Formula, Case, Method, Remark, Result
clean (110) surface of molybdenum, "reaction [C6H17N2Si]* + Mo(C6H6)2 → [C6H17N2Si]Mo(C6H6)* + C6H6 at a full inhibitor layer of bis(dimethylamino)dimethylsilane (bound by SiMe2(NMe2)2 → SiC6H17N2* + ½ H2; 2.0 per nm²), 1.54 nm² cell", optB88-vdW//r2SCAN+rVV10, "not checked against measurements; a spectator ligand has slipped on or left its metal; from a constrained structure, not a true saddle", "ETS − EIS, with the adsorbed state as initial state (IS) 2.56 eV"
amorphous Ta2O5 with 4.7 OH per nm², "reaction O-H* + MoO2Cl2 → O-MoO2Cl* + HCl at a full inhibitor layer of aniline (bound by aniline + OH* → C6H6N* + H2O; 3.9 per nm²), less one molecule per cell,, 1.27 nm² cell, gas at 10 Pa", transition-state theory on HSE06-D3(BJ)//r2SCAN+rVV10, not checked against measurements; one patch of a glass that a learned potential made; the slab has a lower form; with estimated vibrations, "Arrhenius parameter Ea for the rate constant from the adsorbed state at 400 °C 0.70 eV; log10 of the first-order rate constant for reaction of the adsorbed species, in s⁻¹, at 400 °C 8.0; base-10 logarithm of the reverse rate coefficient in s⁻¹ at 400 °C 9.2; base-10 logarithm of the reactive sticking coefficient, 400 °C -4.2"
Ce-doped polar orthorhombic HfO2 (Pca2₁) with Ce on 6.25% of cation sites, "stress-free, one quasi-random Hf30Ce2O64 cell", GGA-PBEsol, not checked against measurements, ε∞ (mean) 5.32
V_O near the a-ZrO2/a-SiO2 interface, "2.7 Å into the amorphous ZrO2 from interface 1, total charge +1, reaction: H in the O vacancy → the vacancy + H on a nearby anion", r2SCAN + harmonic transition-state theory, one path at one site in one model; only H's modes are counted; no tunnelling; not checked against measurements, forward H/D kinetic isotope effect at 125 °C 0.7; forward H/D kinetic isotope effect at 400 °C 1.0
reaction Si(CH3)2(OCH(CH2N(CH3)2)(CH3))* → dmap* + Si(CH3)2* on Cu(111), dmap: 1-dimethylamino-2-propoxide, r2SCAN+rVV10//rev-vdW-DF2, the same calculation in rev-vdW-DF2 missed its lab check, barrier height from the adsorbed reactant to the transition state 1.13 eV
hcp Zr twin boundary with twin plane (21-34), -, LAK + Landauer transport, the same calculation in r2SCAN missed its lab check; may depend on the cell's size, specific resistance (resistance × area) 2.51 fΩ m²; average reflection probability R 56.0 %; Landauer conductance per unit area 0.2232 ×10¹⁵ S/m²
the gas-phase reaction Al(dmamp)3 → Al(dmamp)2 + dmamp, dmamp: 1-dimethylamino-2-methyl-2-propoxo, ωB97M(2)//PBE0-D3(BJ), not checked against measurements, BDE at 298 K 509.2 kJ mol⁻¹
"Hf0.5Zr0.5O2 in the polar orthorhombic Pca2_1 structure with La replacing 6.25% and Sc replacing 6.25% of the cations, charge-balanced by vacancies on 3.12% of the O sites", "stress-free, one quasi-random Hf14Zr14La2Sc2O62 cell, uniform polarization reversal with oxygen crossing the cation planes, through Pbcm", DFT-LDA, not checked against measurements; the polar phase is strongly distorted, "barrier height for polarization switching 164.9 meV per formula unit; reaction energy of polarization switching, E_final − E_initial, without dopant rearrangement 62.5 meV per formula unit; spontaneous polarisation along c, taken as half the switched charge 73.2 μC cm⁻²"
bare C54-TiSi2(001) versus amorphous SiO2 with 4.1 OH per nm², "initial uptake of HfCl4 after the inhibitor bis(dimethylamino)dimethylsilane (100 Pa; a full layer wherever it stays), precursor at 10 Pa", transition-state theory on r2SCAN+rVV10 (no better than guessing on published processes), "this method missed its lab check on sticking probabilities; first steps on ideal surfaces, not a film's selectivity; one patch of a glass that a learned potential made; the slab has a lower form; this approach missed its lab check on selectivity; uptake on SiO2 is rough; uptake on TiSi2(001) may be too high", log₁₀ of the uptake-rate ratio of TiSi2(001) to SiO2 at 150 °C -1.4; log₁₀ of the uptake-rate ratio of TiSi2(001) to SiO2 at 250 °C 0.2; log₁₀ of the uptake-rate ratio of TiSi2(001) to SiO2 at 350 °C 0.7
"hydroxylated monoclinic HfO2(-111) surface (2.3 terminal OH/nm², 2.3 bridging OH/nm²)", "S atom (bonded to 2 C, and to Hf of the surface) of intact adsorbed thiophene, coverage 0.76 per nm²", HSE06 ΔSCF on r2SCAN+rVV10 geometries, "its lab check passed, but had no case like this", "S 2p3/2 core ionization energy (relative to the vacuum level of the surface with no adsorbate, calibrated using one experimental peak) 169.45 eV"
bare Pt(111), "reaction Hf(NEtMe)4 → Hf(NEtMe)3* + NEtMe* (Hf(NEtMe)4 = tetrakis(ethylmethylamido)hafnium), 1.07 nm² cell, gas at 10 Pa", transition-state theory on rev-vdW-DF2//r2SCAN+rVV10, "this method missed its lab check on sticking probabilities; crowded by its periodic images; its electronic state is in doubt; the product can fall back, so it assumes a further step that takes 1 s; the saddle may be that of another motion", "log10(net TOF / s⁻¹) at 150 °C, without competing reactions -0.7; log10(net TOF / s⁻¹) at 250 °C, without competing reactions -0.5; log10(net TOF / s⁻¹) at 350 °C, without competing reactions -0.3; log10(net TOF / s⁻¹) at 450 °C, without competing reactions -0.1"
gas-phase reaction Co(Me-amd)2 → CoH(Me-amd) + CH3NC(CH3)NCH2, "Me-amd: N,N'-dimethylacetamidinate", RPBE//PBE0-D3(BJ), not checked against measurements; a ground state's spin is unsure, reaction enthalpy ΔrH at T = 298 K 212.2 kJ mol⁻¹